Computed values

When indium cadmium fluoride (In2CdF4) (I4/mmm, No. 139) (under biaxial strain of +3.6% in the (001) plane) is calculated with rVV10, the V/N is 18.2 Å³/atom.

We ran GW (G0W0 from PBE) on lithium beryllium arsenide (LiBeAs) (P4/nmm, No. 129) (under biaxial strain of +3% in the (100) plane, other dimensions fixed) and found that its theoretical band gap is 1.51 eV.

When hafnium zirconium sulfide (Hf2ZrS6) (Cm, No. 8) is calculated with r2SCAN+D3(BJ) (remark: doubtful: it includes the strain energy of another functional's geometry), the enthalpy of formation is -1.83 eV/atom.

We ran GW (G0W0 from HSE06) on strontium aluminum telluride (SrAl2Te4) (I422, No. 97) and found that its theoretical band gap is 2.71 eV.

We ran GGA-PBEsol on ZrZn2Ge (P4/mmm) (remark: without LO-TO splitting) and found that its top zone-centre optical mode is 247 1/cm.

When Al2InNP2 (Imm2, No. 44) (8 GPa) is calculated with GGA-PBEsol (remark: without LO-TO splitting), the top zone-centre optical mode is 767 1/cm.

We ran MACE-MPA-0 (machine-learned potential) on Y6Pd2LiAg3 intermetallic (I4mm, No. 107) (remark: without LO-TO splitting) and found that its top zone-centre optical mode is 280 1/cm.

We ran r2SCAN+rVV10 on SrRaSTe (R3m, No. 160) (uniaxial strain ∥ [0001]: +3%, transverse dimensions constant) and found that its ΔE vs. the undeformed cell is 6.315 meV/atom and its applied uniaxial stress (σ > 0 for tension) is 1.849 GPa.

When AlGeTe3 (P-31m, No. 162) (using the AlSiTe3 cell parameters) is calculated with rVV10 (remark: without LO-TO splitting), the top zone-centre optical mode is 275 1/cm.

When cesium barium cadmium selenide (Cs2BaCd2Se4) (C2/m, No. 12) (+2.4% [100] uniaxial strain) is calculated with DD-RSH-CAM, the theoretical band gap is 3.10 eV.

When Hf2S (P63/mmc) is calculated with AM05, the density of electronic states g(E) within roughly 0.2 eV on either side of the Fermi level is 0.456 states/eV per atom.

We ran HSE on scandium zirconium tantalum oxide (ScZrTaO6) (P42nm, No. 102) (under biaxial strain of +2.4% in the (001) plane, other dimensions fixed) (remark: doubtful: two programs disagree under PBEsol) and found that its ΔE vs. the undeformed cell is 18.60 meV/atom.

We ran GGA-PBEsol on Y2O2S (C2/c, No. 15) and found that its average of the 3 shortest interatomic distances from the Y site is 2.230 angstrom.

When Au5Pt3 (P4/mmm) is calculated with HSE, the density of electronic states g(E) within roughly 0.2 eV on either side of the Fermi level is 0.344 states/eV per atom.

When yttrium scandium indium nitride (YSc2InN) (P4/mmm, No. 123) is calculated with PET-MAD-S 1.6 (machine-learned potential), the bulk modulus K is 86 GPa.

When strontium silver platinum silicide (SrAgPtSi2) (I-4m2, No. 119) is calculated with r²SCAN, the basal-plane resistivity due to electron-phonon scattering at 300 K is 27.35 uOhm cm, the c-axis resistivity due to electron-phonon scattering at 300 K is 17.37 uOhm cm, the electron-phonon mass enhancement parameter λ is 0.533 and the electron MFP at 300 K is 6.357 nm.